Simulation summary

HSE06 hybrid DFT gives V_O near the interface of SiO₂ and Si₃N₄, with SiO₂ on top (5.2 Å into the amorphous SiO2 from interface 2, at a site bonded to 2 Si) (remark: one site in one model; one charge is only metastable; this method missed its lab check) a trap energy ET − EV for the +1/0 transition, with respect to the a-Si₃N₄ valence band of -0.25 eV, an Ec − E(+1/0), amorphous Si₃N₄ of 4.69 eV, a trap energy ET − EV for the +1/0 transition, with respect to the a-SiO₂ valence band of 2.11 eV and an Ec − E(+1/0), amorphous SiO₂ of 5.36 eV.